Calculated properties

When monoclinic AlB<sub>2</sub>Ga<sub>3</sub>N<sub>6</sub> (Cm) is calculated with MACE-MPA-0 (machine-learned potential), the formation energy from the elements is -0.6 eV/atom.
We ran DFT-PBE on monoclinic AuCu<sub>2</sub>Sn<sub>3</sub> (Cm) (biaxially strained by +1.5% in the (001) plane) and found that its DOS near E<sub>F</sub> (about ±0.4 eV) is 0.386 states/eV per atom, its E(ε) − E(0) is 2.889 meV atom⁻¹ and its mean biaxial stress (tension positive) is 1.526 GPa.
We ran DFT (LDA) on CaCd2ZnO4 (Pm) (+3.6% shear strain between [010] and [001]) and found that its calculated band gap E<sub>g</sub> is 0.7 eV.
We ran GFN1-xTB (tight binding) on a sheet of PtSSe (+0.8% in-plane biaxial strain) and found that its E(ε) − E(0) is 1.097 meV atom⁻¹ and its mean in-plane 2D stress (positive = tensile) is 0.564 N/m.
When trigonal AlGaPb<sub>6</sub>Zr<sub>10</sub> (P-31m) is calculated with DFT-PBEsol, the mean atomic volume is 22 A^3/atom.
When monoclinic AuCoIn<sub>2</sub>Sn<sub>6</sub> (C2) is calculated with PET-OMat-S (machine-learned potential), the lowest ω<sub>opt</sub>(Γ) (< 0 if imaginary) is 43.45 cm-1.
We ran SevenNet-0 (machine-learned potential) on orthorhombic BaHfO<sub>6</sub>PbSr (Pmm2) and found that its formation energy from the elements is -2.5 eV/atom.
When monoclinic AlBa<sub>2</sub>CoF<sub>9</sub> (P2<sub>1</sub>) is calculated with PBE+U, the lattice constant a is 5.709 angstrom, the b lattice parameter is 7.426 angstrom, the c-axis lattice parameter is 9.001 angstrom and the β angle of the conventional unit cell is 91.00 °.
We ran SCAN on a sheet of tungsten ditelluride and found that its ionisation energy is 4.8 eV.
We ran PBE+U on cubic Eu<sub>4</sub>PdZn<sub>12</sub> (Im-3m) and found that its maximum site-projected spin moment is 6.750 μB.
We ran PW91 on a sheet of ordered WS<sub>1.5</sub>Se<sub>0.5</sub> (+4% in-plane biaxial strain) and found that its CBM effective mass is 0.29 m_e.
When monoclinic B<sub>5</sub>GaP<sub>6</sub> (Cm) (biaxially strained by +1.5% in the (001) plane) is calculated with DFT-PBE, the distance from phosphorus to the furthest atom in its first coordination sphere is 2.261 angstrom and the lattice strain perpendicular to the (001) planes is -0.241 %.
When face-centered cubic lithium is calculated with DFT-PBEsol, the DOS near E<sub>F</sub> (about ±0.4 eV) is 0.477 states/eV per atom.
We ran optB88-vdW on Ag (R-3m) and found that its DOS near E<sub>F</sub> (about ±0.2 eV) is 0.283 states/eV per atom and its mean carrier speed at the Fermi energy is 13.47 10⁵ m/s.
When orthorhombic ordered Ge<sub>0.5</sub>Si<sub>0.5</sub>O<sub>2</sub> (Cmmm) is calculated with PET-OMat-S (machine-learned potential), the mean atomic volume is 9 A^3/atom.
When CoPtSi2 (P4mm) is calculated with DFT-PBEsol (remark: doubtful), the DOS near E<sub>F</sub> (about ±0.2 eV) is 0.491 states/eV per atom.